Simulation summary

| crystal | space group | case | functional | remark | result |
|---|---|---|---|---|---|
| zircon-type ZrSiO₄ | - | yttrium substitutional on silicon (YSi) | DD-RSH-CAM | this charge state isn't settled | distance from the Y atom to its nearest neighbour, O (charge +3) 1.98 Å; displacement of the Y atom from the lattice site (charge +3) 1.55 Å; distance from the Y atom to its nearest neighbour, O (charge +2) 2.02 Å; displacement of the Y atom from the lattice site (charge +2) 1.36 Å; distance from the Y atom to its nearest neighbour, O (charge -1) 2.00 Å; displacement of the Y atom from the lattice site (charge -1) 0.02 Å |
| Ag_6 cluster on graphene | - | lowest flat-lying form | r²SCAN+rVV10 | - | shortest Ag-Ag distance within the cluster 2.65 Å; shortest distance to a surface C atom 3.28 Å; net Bader charge on the cluster 0.08 e; net Hirshfeld spin moment on the cluster 0.0 μB; adhesion energy against the free cluster frozen in this shape (positive if bound) 1.08 eV |
| loss of Cl⁻ from RuClBr₂ on gas-phase electron attachment to leave neutral RuBr₂ | - | - | ωB97M-V//ωB97X-D3(BJ) | not checked against measurements | thermochemical threshold energy at 0 K -1.20 eV |
| gas-phase reaction AsH2Ph → AsH2 + Ph | - | - | PBE0-D3(BJ) | - | As-C distance to the leaving ligand in the reactant 1.954 Å; total Wiberg-Mayer bond order to the leaving ligand 0.97; relaxed force constant of the bond that breaks 261 N/m; Bader charge on the leaving ligand in the reactant -0.31 e; electronic dissociation energy to unrelaxed fragments 322 kJ/mol |
| an isolated pair of neutral Cl and Cd atoms | - | lowest electronic state found, classical scattering by the repulsive part of the potential, by centre-of-mass energy | scalar-relativistic r²SCAN | not checked against measurements | momentum-transfer cross section (at 100 eV) 4.02 Å²; momentum-transfer cross section (at 300 eV) 2.44 Å²; momentum-transfer cross section (at 1000 eV) 1.31 Å² |
| hexagonal GaN | - | sodium substitutional on gallium (NaGa), charge +1, spin 3/2, about C3v symmetry, nucleus: Ga with 4 N at 1.94 to 2.01 Å, 4.95 Å from the atom with the most spin | r²SCAN on HSE06 geometries | the isotropic part lacks core polarization; in a test radical the isotropic part was over 25% off the all-electron value | isotropic ⁶⁹Ga hyperfine coupling a -3.66 MHz; axial ⁶⁹Ga hyperfine coupling b (A∥ = a + 2b) 0.02 MHz |
| CrB-type ScSi | Cmcm | r2SCAN structure, axes c < a < b | DFT (r2SCAN) | - | product ρλ of resistivity and mean free path (constant mean free path, along a) 41.6 ×10⁻¹⁶ Ω m²; product ρλ of resistivity and mean free path (constant mean free path, along b) 29.8 ×10⁻¹⁶ Ω m²; product ρλ of resistivity and mean free path (constant mean free path, along c) 6.99 ×10⁻¹⁶ Ω m²; product ρλ of resistivity and mean free path (constant mean free path, from the conductivity's mean over directions) 15.0 ×10⁻¹⁶ Ω m² |
| monoclinic Hf₀.₅Zr₀.₅O₂, space group P21/c, doped with aluminum (6.25% of cation sites) and containing 1.56% compensating oxygen vacancies | - | clamped to the polar phase's (111) plane at +1% biaxial strain, in its own lowest orientation, one quasi-random Hf15Zr15Al2O63 cell | DFT (PBEsol) | not checked against measurements; the monoclinic phase is strongly distorted | energy relative to the polar Pca21 film 39.7 meV per formula unit |
| gas-phase dissociative electron attachment e⁻ + Ta(NtBu)H → TaH⁻ + NtBu | - | - | PBE0-D3(BJ)//ωB97X-D3(BJ) | not checked against measurements; a ground state's spin is unsure; lacks the spin-orbit correction | thermochemical threshold energy at 0 K 5.26 eV |
| Co–Kr pair (neutral atoms, isolated) | - | lowest electronic state found, head-on collision, by centre-of-mass energy | scalar-relativistic CCSD(T) | not checked against measurements; less sure, as one determinant describes the pair poorly | distance of closest approach (at 1 eV) 2.262 Å; distance of closest approach (at 3 eV) 1.876 Å; distance of closest approach (at 10 eV) 1.552 Å |
| the gas-phase abstraction Pt(MeCp)(CH3)3 + Cl → Pt(cyclo[C(CH2)CHCHCHCH])(CH3)3 + HCl | - | - | ωB97X-D3(BJ) | - | Hirshfeld charge on the Pt in the first product 0.49 e; Cl-H distance (new bond in the second product) 1.28 Å; Cl-H Mayer bond order (new bond in the second product) 0.99; Hirshfeld charge on the Cl in the second product -0.13 e |
| fluorine impurity at the CSL Σ5 (310)[001] symmetric tilt boundary in fcc copper | - | substituting on the most compressed Cu site, one solute atom per 0.81 nm² | DFT (r2SCAN) | this method missed its lab check | segregation energy from a substitutional site in bulk Cu (negative if bound) -0.66 eV |
| an extra O atom in amorphous Ta2N | - | in one cell, at the most stable site, with nearby atoms Ta 2.07, Ta 2.13, Ta 2.27, Ta 2.30 Å away | DFT (r2SCAN) | a most stable site has a host atom moved to another place, and a lower one may have been missed; a learned potential made the glass | Bader charge of O -1.30 e; rough partial volume of O 1.3 Å³; largest displacement of a host atom (one of N) 2.59 Å |
| HfO₂:Si (Pca2₁, Si on 6.25% of cation sites) | - | (001) film at -2% biaxial strain, one quasi-random Hf30Si2O64 cell, single domain, axis 1 the long one and 3 along the polarization as counted from fluorite | DFT (r2SCAN) | not checked against measurements | elastic constant C44 93 GPa; elastic constant C55 75 GPa; elastic constant C66 128 GPa |
| zinc-blende GaAs | - | arsenic monovacancy (VAs), net spin 0 μB at charge +3 and 1 μB at charge +2 | HISS | one charge is never the lowest (negative U) | mass-weighted displacement ΔQ between the charge states (+3/+2) 4.39 amu^½ Å; largest displacement of an atom between the charge states (+3/+2) 0.27 Å |
| amorphous indium gallium zinc oxide with an atomic ratio of In:Ga:Zn = 2:1:1 | - | O atom (bonded to 3 In; 3.48 Å from the defect) at interstitial H (charge -1; as a hydroxyl; nearest metals Zn at 2.5 Å, Zn at 2.6 Å, In at 2.6 Å, In at 2.8 Å and Ga at 2.8 Å) | DFT (r2SCAN) | not checked against measurements; a learned potential made the glass; metals trap two of the electrons, and in HSE06 such forms are almost never as stable as charge +1; includes a lasting rearrangement of the glass; without the cell's charged background, about 0.2 eV higher per unit of positive charge; with the core hole its sign may differ | initial-state O 1s binding-energy shift (relative to its element's mean in the defect-free film) 0.03 eV; initial-state O 1s binding-energy shift (relative to the same atom without the defect) 0.18 eV |
| B at the Σ5 (310)[001] symmetric tilt grain boundary in fcc Rh | - | 1.09 solute atoms per nm² | RPBE | the same calculation in r2SCAN missed its lab check | segregation energy from its most stable site in bulk Rh (negative if bound) (most stable site) -0.92 eV |
| superlattice intrinsic stacking fault on (1 1 1) with displacement vector 1/3[-1 -1 2] in L12 Al3Li | - | - | DFT (r2SCAN) | not checked against measurements | stacking fault energy 0.111 J/m² |
| the gas-phase reaction ZrF4 → ZrF3 + F | - | - | ωB97M(2)//PBE0-D3(BJ) | not checked against measurements | reaction enthalpy at 298 K 648.7 kJ/mol |
| CuAl2 | I4/mcm | interstitial Br, most stable site, Br next to 4 Al and 4 Cu, host Al displaced off the lattice sites | DFT (r2SCAN) | - | vibrational energy ħω of Br in the fixed host (lowest of three modes) 19 meV; vibrational energy ħω of Br in the fixed host (middle of three modes) 22 meV; vibrational energy ħω of Br in the fixed host (highest of three modes) 22 meV |
| rutile TiO₂ with 2 Ti replaced by Ga and 2 by Ta in a supercell of 8 formula units | - | lowest arrangement found, stress-free, space group Cm, the ideal rutile cell's axes a ≤ b, single domain at 0 K and fixed strain | DFT (PBEsol) | the same calculation in r2SCAN+rVV10 missed its lab check; functionals disagree on whether it's polar; seems to include a switch that may be irreversible; the cell is polar, so this may be a frozen ferroelectric's response; undoped rutile TiO2 comes out much too soft | permittivity between fields of ±1 MV/cm (along b) 142; polarization induced by 1 MV/cm (along b, in the stiffer sense) 10.64 μC/cm²; energy density stored at 1 MV/cm (along b, in the stiffer sense) 4.41 J/cm³; polarization induced by 1 MV/cm (along b, in the softer sense) 14.28 μC/cm²; energy density stored at 1 MV/cm (along b, in the softer sense) 4.55 J/cm³ |
| amorphous ternary oxide containing gallium and zinc in a mole ratio of 5 to 1 | - | O atom (bonded to 3 Ga; 3.77 Å from the defect) at an O vacancy holding two H (charge 0; as two H on metals; the missing O was bonded to 2 Ga and 2 Zn; nearest metals Zn at 1.8 Å, Ga at 2.0 Å, Ga at 2.1 Å, Zn at 2.3 Å and Ga at 3.3 Å) | HSE06 on r²SCAN geometries | such values missed their lab check; a learned potential made the glass | quadrupole coupling C_Q of ¹⁷O 4.93 MHz |
| gas-phase proton-transfer reaction SiH₂Cl₂ + HI → SiH₂ClI + HCl | - | - | ωB97X-D3(BJ) | - | activation entropy at 298 K and 1 bar (from separated reactants, singlet path) -135.4 J/(mol K); zero-point contribution to the activation enthalpy (from separated reactants, singlet path) 2.7 kJ/mol |
| reaction SiF* + H* → HF* + Si* on Si-terminated C54-TiSi2(111) | - | - | r²SCAN+rVV10//rev-vdW-DF2 | the same calculation in rev-vdW-DF2 missed its lab check; a lower path, on which other bonds change too, may exist | activation barrier from the separately adsorbed reactants 1.94 eV |
| bare W(110) | - | reaction [CH3S]* + Mo(CO)6 → [CH3S]Mo(CO)5* + CO at a full inhibitor layer of methanethiol (bound by MeSH → CH3S* + ½ H2; 8.1 per nm²), 1.48 nm² cell | rev-vdW-DF2//r²SCAN+rVV10 | not checked against measurements; a product has no bond to the surface, and might desorb | reaction energy (from the separated reactants to the adsorbed products) 1.37 eV; reaction energy (from the separated reactants to the separated products) 1.54 eV |
| the gas-phase dissociation AlF3(OMe2) → AlF3 + Me2O | - | - | CCSD(T)//ωB97X-D3(BJ) | not checked against measurements | bond dissociation energy at 0 K 1.54 eV |
| amorphous SiO2 with 4.1 OH per nm² | - | reaction O-H* + Ru(C6H6)(chd) → O-Ru(chd)(C6H6·H)* (Ru(C6H6)(chd) = (benzene)(1,3-cyclohexadiene)ruthenium), 1.45 nm² cell, gas at 10 Pa | transition-state theory on r²SCAN+rVV10 | this method missed its lab check on sticking probabilities; a lower path may exist; one patch of a glass that a learned potential made; the product can fall back, so it assumes a further step that takes 1 s; the slab has a lower form; with estimated vibrations | log10 of the net rate per site in s⁻¹, ignoring competing reactions (150 °C) -13.9; log10 of the net rate per site in s⁻¹, ignoring competing reactions (250 °C) -14.2; log10 of the net rate per site in s⁻¹, ignoring competing reactions (350 °C) -14.3; log10 of the net rate per site in s⁻¹, ignoring competing reactions (450 °C) -14.5 |
| a shorted capacitor of polar (Pca21) ZrO2 (001) between NiAl(110) electrodes | - | 8 cation planes thick, CsCl-type NiAl strained to fit the film, abrupt single-domain model, polarization counted from cubic fluorite | PBEsol on r²SCAN+rVV10 geometries | the same calculation in r2SCAN+rVV10 missed its lab check; the electrode is strained by up to 7.8%; an electrode reconstructed; includes any change in the interface's bonding | change in the electron barrier on polarization switching (pointing away from the electrode minus toward it) 0.36 eV |
| a-InGaZnO₄ (low density, 5.24 g/cc) | - | Zn atom (bonded to 4 O; 3.84 Å from the defect) at an O vacancy (charge +2; the missing O was bonded to 2 In and 1 Ga; nearest metals In at 2.4 Å, Ga at 2.5 Å, In at 2.6 Å, Ga at 3.2 Å and In at 3.4 Å) | HSE06 on r²SCAN geometries | such values missed their lab check; a learned potential made the glass | quadrupole coupling C_Q of ⁶⁷Zn 24.6 MHz |
| zinc-blende-type AlN alloyed with Sc at a cation fraction of 33.3% | - | stress-free, one quasi-random Al32Sc16N48 cell | DFT (PBEsol) | not checked against measurements | energy relative to the wurtzite phase 98.9 meV per formula unit |
| Ru(0001) (clean surface) | - | C atom (bonded to 3 H and Si; one of 3 alike) of intact adsorbed trimethyl(pyrrolidino)silane, coverage 0.99 per nm² | PBEsol ΔSCF on r²SCAN+rVV10 geometries | its lab check passed, but had no case like this; the hole is probably overscreened in this small cell; a charge-transfer final state, so the main line may lie higher | core-level C 1s binding energy (from the Fermi level, calibrated to one measured line) 284.99 eV |
| reaction CoCp(CO)* → Co(Cp)* + CO* on Si-terminated CoSi2(111) | - | - | harmonic transition-state theory on RPBE//rev-vdW-DF2 | - | log10 of the forward rate constant in s⁻¹ (200 °C) 9.3; log10 of the forward rate constant in s⁻¹ (300 °C) 10.0; log10 of the forward rate constant in s⁻¹ (400 °C) 10.6; log10 of the backward rate constant in s⁻¹ (300 °C, per site at unit coverages) -0.4 |